Crystal, Case, Theory, Result
gaseous BH2F, name: fluoroborane, ωB97X-D3(BJ), B–H distance (center to ligand) 1.198 Å; B–F distance 1.325 Å; angle subtended at B by F and H 118 deg; θ_H-B-H 125 deg
gaseous BH3(CO), name: carbonyltrihydridoboron, ωB97X-D3(BJ), B–H distance (center to ligand) 1.208 Å; B–C distance 1.540 Å; angle subtended at B by C and H 104 deg; θ_H-B-H 114 deg
gaseous BH(OH)2⁺, "doublet, cation of: dihydroxyborane", ωB97X-D3(BJ), B–H distance (center to ligand) 1.371 Å; B–O distance (center to ligand) 1.302 Å; smallest angle subtended at boron by its hydrogen and oxygen neighbours 109 deg; widest angle at boron between B–H and B–O bonds 110 deg; θ_O-B-O 141 deg
gaseous BH2(CO)⁻, "singlet, anion of: carbonyldihydridoboron", ωB97X-D3(BJ), B–H distance (center to ligand) 1.208 Å; B–C distance 1.428 Å; angle subtended at B by C and H 118 deg; θ_H-B-H 123 deg
gaseous [BH2(NEt2)]2, -, PBE0-D3(BJ), B-H bond length (central atom to ligand) 1.207 Å; B-N bond length (central atom to ligand) 1.597 Å; central B atomic charge from intrinsic atomic orbitals -0.11 e; Bader charge of the central B atom 1.97 e; through-space distance between the two central atoms 2.176 Å
gaseous BH(NEtMe), name: (ethylmethylamido)hydridoboron, ωB97X-D3(BJ), B–H distance (center to ligand) 1.202 Å; B–N distance 1.377 Å; angle subtended at B by H and N 125 deg
gas-phase addition of BH3 to MoO2Cl2 to form MoH(O)(BH2O)Cl2, -, ωB97X-D3(BJ), boron–hydrogen distance across the broken bond in the product 4.35 Å; Mayer bond order of the broken B-H bond in the product 0.00; product Mo-H bond length (bond formed by the reaction) 1.66 Å; Mo–H Mayer bond order in the product (new bond) 0.91; product B-O bond length (bond formed by the reaction) 1.35 Å; B–O Mayer bond order in the product (new bond) 1.11
gaseous BH2(OtBu), -, PBE0-D3(BJ), B-H bond length (central atom to ligand) 1.197 Å; B-O bond length (central atom to ligand) 1.338 Å; central B atomic charge from intrinsic atomic orbitals 0.14 e; Bader charge of the central B atom 2.05 e
an intermediate of the gas-phase addition WO2Cl2 + BH3 → WH(O)(BH2O)Cl2, "singlet, with both the old and the new bonds", ωB97X-D3(BJ), B–H distance (bond broken in the reaction) 1.39 Å; MBO of the B–H bond that breaks in the reaction 0.42; W-H bond distance (bond that forms during the reaction) 1.84 Å; W-H Mayer bond order (bond formed by the reaction) 0.52; B-O bond distance (bond that forms during the reaction) 1.49 Å; B-O Mayer bond order (bond formed by the reaction) 0.77
the transition state of the gas-phase addition WO2Cl2 + BH3 → WH(O)(BH2O)Cl2, "singlet path, step 2 of 2", ωB97X-D3(BJ), B–H distance (bond broken in the reaction) 2.26 Å; MBO of the B–H bond that breaks in the reaction 0.05; W-H bond distance (bond that forms during the reaction) 1.72 Å; W-H Mayer bond order (bond formed by the reaction) 0.88; B-O bond distance (bond that forms during the reaction) 1.39 Å; B-O Mayer bond order (bond formed by the reaction) 1.05
pre-reaction complex of the gas-phase addition WOF4 + BH3 → WH(BH2O)F4, spin singlet, ωB97X-V, B–H distance (bond broken in the reaction) 1.41 Å; MBO of the B–H bond that breaks in the reaction 0.43; W-H bond distance (bond that forms during the reaction) 1.85 Å; W-H Mayer bond order (bond formed by the reaction) 0.52; B-O bond distance (bond that forms during the reaction) 3.89 Å; B-O Mayer bond order (bond formed by the reaction) 0.00